LAK gives RhAlCu2 (space group Pmm2) (-1% biaxial strain in the (001) plane) a density of states within about 0.2 eV of the Fermi level of 0.377 states/eV per atom.
r2SCAN gives Y2LaCaTe4 (space group Imma) (Imma order with 62% unlike pairs) a formation energy of -1.68 eV per atom.
SCAN predicts that TaTiRuO6 (space group P42nm) (remark: doubtful: the run may have ended in a false, metastable or unconverged electronic or spin state) has a theoretical band gap of 0.00 eV.
non-SCC DFTB+LJ (tight binding) gives C52H46O4 (space group P-1) (at 2 GPa) a theoretical smallest direct gap of 2.217 eV.
r2SCAN predicts that MoRuGe (space group P-6m2) has a theoretical band gap of 0.00 eV.
PBEsol predicts that ordered Mg0.25Cd0.5Hg0.25S (space group P3m1) has an elastic Debye temperature of 214.4 K.
HSE06+D3 predicts that C3H5NS2 (space group P-1) has a theoretical band gap of 4.02 eV.
PET-OMat-S (machine-learned potential) predicts that Ge2Bi2Te5 (space group P1) (P1 order with 61% unlike pairs) has a volume of 34.0 Å³ per atom.
r2SCAN predicts that AgYSe2 (space group C2/m) has a theoretical band gap of 2.14 eV.
HSE06 gives ordered Hg0.2Mg0.8S (space group I-4) (+4.5% uniaxial strain along [110]) a lattice constant c of 5.548 Å, a density of 3.241 g/cm³, a mean distance to the nearest neighbour of 2.464 Å, a shortest distance from Hg to its first shell of neighbours of 2.574 Å, a longest distance from Hg to its first shell of neighbours of 2.580 Å and a mean transverse strain of -1.672 %.
HSE06 gives Ga2AlN3 (space group P3m1) (-2% biaxial strain in the (0001) plane) a volume of 10.7 Å³ per atom.
r2SCAN predicts that WSnO5 (space group C2) (+2% uniaxial strain along [010]) has an electron effective mass of 1.34 electron masses.